First-principles data

orthorhombic Mg2SnO4 [Pbam, orthorhombic], (100) slab, 5.2 Å film by PBEsol+D3 -> ionization potential (IP) 6.54 eV
trigonal Cd2SeTe [P3m1, trigonal] by PBEsol -> a 4.443 angstrom, unit-cell edge length c 7.273 angstrom, crystal density 5.762 g/cm³, average nearest-neighbor distance 2.679 angstrom, avg. distance from Se to its 4 NNs 2.668 angstrom